Nb2BC (Cmcm) | r²SCAN | density 7.52 g/cm³ | formation energy ΔEcp relative to the most competing phases 33 meV/atom | energy of cohesion 7.40 eV/atom | density of states at the Fermi level 0.34 per eV per atom
Rh3Bi3O11 (P-3m1) | r²SCAN | density 8.91 g/cm³ | formation energy ΔEcp relative to the most competing phases 102 meV/atom | energy of cohesion 4.18 eV/atom | density of states at the Fermi level 0.49 per eV per atom
YO (Fm-3m) | r²SCAN | density 6.32 g/cm³ | energy of cohesion 6.47 eV/atom | density of states at the Fermi level 0.391 per eV per atom
Fe3NiP10S2 (P-1) | PBEsol | density 4.42 g/cm³ | formation energy ΔEcp relative to the most competing phases 14 meV/atom | density of states at the Fermi level 0.02 per eV per atom
Na3SrFe2P3O12 (R-3c) | r²SCAN+U | density 3.53 g/cm³
Bi2Sn2Sr (R-3m) | r²SCAN+rVV10 | density 7.32 g/cm³ | formation energy ΔEcp relative to the most competing phases 56 meV/atom | energy of cohesion 3.17 eV/atom | density of states at the Fermi level 0.037 per eV per atom
Pd7Mg5Li17Ge7Te4 (R3m) | r²SCAN+rVV10 | density 4.97 g/cm³ | formation energy ΔEcp relative to the most competing phases 33 meV/atom | energy of cohesion 3.35 eV/atom | density of states at the Fermi level 0.20 per eV per atom
ReBa3N4H (I4/mcm) | r²SCAN | density 6.60 g/cm³ | formation energy ΔEcp relative to the most competing phases -102 meV/atom | energy of cohesion 4.88 eV/atom